First-principles data

Within DFT-PBEsol, tetragonal TaNi<sub>2</sub>Cu [I-4m2, tetragonal] (in the unit cell of ZrNi<sub>2</sub>Cu) is found to have a theoretical band gap of 0.0 eV.
hexagonal BaPtZn [P-6m2, hexagonal] was studied in BLYP, where its electronic density of states near the Fermi level (within about 0.2 eV) equals 0.363 states/eV per atom, its average band velocity magnitude at E<sub>F</sub> equals 5.740 10⁵ m/s, its G<sub>H</sub> equals 21.91 GPa, its Young's modulus E in the Hill approximation equals 57.81 GPa, its C11 equals 89.70 GPa and its C12 equals 50.45 GPa.
monoclinic Mg<sub>3</sub>Pd<sub>6</sub>Ag<sub>2</sub>Au [C2/m, monoclinic] (under biaxial strain of +1.6% in the (001) plane) was studied in r²SCAN+rVV10, where its electronic density of states near the Fermi level (within about 0.4 eV) equals 0.342 states/eV per atom.
tetragonal Y<sub>6</sub>Zn<sub>2</sub>AlIn<sub>3</sub> [I4mm, tetragonal] was studied in PET-MAD-S 1.6 (machine-learned potential), where its formation enthalpy equals -0.5 eV per atom.